compound  measured  functional  calculated energy gap [eV]
zinc-blende cadmium telluride  band gap 1.45 eV (cubic)  PBE0@PBE  1.99